First-principles data

Formula & Symmetry & System & Functional & Remark & Result \\
\hline
6H hexagonal perovskite Ba$_3$SrTa$_2$O$_9$ & - & neutral tantalum-site vacancy (VTa), 30-atom cell & r²SCAN & doubtful: the cell, or its vacuum, may be too small for this result & mean outward shift of the defect site's first shell of neighbours 0.434 Å; largest shift of a host atom 1.002 Å \\
HfRuCo$_2$B & P2/m & iridium atom occupying a ruthenium lattice site (IrRu), 1 in 6 & r²SCAN & - & lattice constant a 3.876 Å; lattice constant b 3.876 Å; lattice constant c 4.050 Å; mean distance from the doped site to its 2 nearest neighbours 2.046 Å; change in volume per atom 0.161 % \\
VHfTaC$_3$ & P3m1 & neutral hafnium-site vacancy (v$_{\mathrm{Hf}}$), 24-atom cell, from the pure elements & LDA & doubtful: it includes the strain energy of another functional's geometry & formation energy 7.30 eV \\
CsRb3Zn2Sn2 & Pm & Li substituting for Zn, 1 in 8 & vdW-DF2 & doubtful: it includes the strain energy of another functional's geometry & substitution energy 0.32 eV \\